{"formula": "reaction HCOOH* + O* → HCOO* + OH* on Ru(10-15) precovered with 8.9 O per nm²", "case": "lateral cell area: 1.35 nm²", "xc": "rev-vdW-DF2", "remark": "this method missed its lab check on clean surfaces' barriers; the layer rearranges into a higher form than its reference, and a lower one may exist; the search may have missed a lower arrangement of the layer; a lower minimum lies just before the saddle; the top lies below the separated reactants or products", "Ea relative to separately adsorbed reactants [eV]": -0.05}
{"formula": "reaction ZrBr2* + H* → ZrBr* + HBr* on Si-terminated ZrSi2(021) (axes c < a < b)", "xc": "RPBE//rev-vdW-DF2", "remark": "only an estimate, as no saddle converged; the top lies below the separated reactants or products", "Ea relative to separately adsorbed reactants [eV]": 1.88}
{"formula": "elementary step CH3C(O)2CHC(CH2)O* + O* → CH3C(O)2CHC(CH)O* + OH* on Rh(100)", "xc": "r²SCAN+rVV10//rev-vdW-DF2", "remark": "the same calculation in rev-vdW-DF2 missed its lab check", "Ea relative to separately adsorbed reactants [eV]": 1.48}
{"formula": "elementary step Al(CH3)2Cl* + NiCl2* → Al(CH3)2Cl2* + NiCl* on Al/Ni-terminated NiAl(110)", "xc": "optB88-vdW//rev-vdW-DF2", "remark": "the same calculation in rev-vdW-DF2 missed its lab check; further bonds break past the saddle", "Ea relative to separately adsorbed reactants [eV]": 0.18}
{"formula": "reaction Mo(N(CH3)2)4* + O* → Mo(CH3NCH2)(N(CH3)2)3* + OH* on Mo(321) precovered with 10.8 O per nm²", "case": "lateral cell area: 1.67 nm²", "xc": "optB88-vdW//rev-vdW-DF2", "remark": "the same calculation in rev-vdW-DF2 missed its lab check on clean surfaces' barriers; the layer rearranges into a higher form than its reference, and a lower one may exist", "Ea relative to separately adsorbed reactants [eV]": 1.35}
{"formula": "elementary step CCHCH2O* + O* → CCHCHO* + OH* on Pt(111)", "xc": "optB88-vdW//rev-vdW-DF2", "remark": "the same calculation in rev-vdW-DF2 missed its lab check", "Ea relative to separately adsorbed reactants [eV]": 1.16}
{"formula": "reaction Cu(hfac)2* + O* → Cu(hfac)* + CF3C(O)2CHC(CF3)O* on Cu(111)", "case": "hfac: hexafluoroacetylacetonate", "xc": "optB88-vdW//rev-vdW-DF2", "remark": "the same calculation in rev-vdW-DF2 missed its lab check; only an estimate, as no saddle converged", "Ea relative to separately adsorbed reactants [eV]": 0.71}
{"formula": "the reaction CH3C(CH)(CH3)NH2* + O* → CH3C(C)(CH3)NH2* + OH* on W(110)", "xc": "RPBE//rev-vdW-DF2", "Ea relative to separately adsorbed reactants [eV]": 1.36}
{"formula": "surface reaction MoBr4_ads + Si_ads → MoBr3_ads + SiBr_ads on Si-terminated Mo5Si3(110)", "xc": "rev-vdW-DF2", "remark": "this method missed its lab check; only an estimate, as no saddle converged; the top lies below the separated reactants or products", "Ea relative to separately adsorbed reactants [eV]": -0.20}
{"formula": "reaction ZrCp2Cl* + AlH3Cl* → ZrHCp2Cl* + AlH2Cl* on Al-terminated D023-ZrAl3(110)", "xc": "optB88-vdW//rev-vdW-DF2", "remark": "the same calculation in rev-vdW-DF2 missed its lab check; the path may rise further; the barrier may be far too high, as the path may not begin at the reactant's lowest pose; only an estimate, as no saddle converged; further bonds break past the saddle", "Ea relative to separately adsorbed reactants [eV]": 0.72}
{"formula": "reaction Ir(C2H4)2(Cp)* + O* → Ir(cyclo[CCHCHCHCH])(C2H4)2* + OH* on Ir(211) precovered with 7.7 O per nm²", "case": "lateral cell area: 1.82 nm²", "xc": "RPBE//rev-vdW-DF2", "remark": "the barrier may be too high, as the path starts above the reactants' lowest state", "Ea relative to separately adsorbed reactants [eV]": 1.37}
{"formula": "surface reaction Me-amd(ads) + H2O(ads) → HMe-amd(ads) + OH(ads) on Co(0001)", "case": "HMe-amd: N,N'-dimethylacetamidine, Me-amd: N,N'-dimethylacetamidinate", "xc": "RPBE//rev-vdW-DF2", "Ea relative to separately adsorbed reactants [eV]": 0.60}